First-principles data

Formula	Space group	System	Theory	Result
AgCl₆K₂V(101̄0) slab	P3̄m1, #164	thickness t = 5.9 Å	DFT-PBEsol	E_vac − E_F 4.5 eV
AlLaZn(100) slab	Pnma, #62	thickness t = 11.5 Å	DFT-HSE06	theoretical band gap 0.0 eV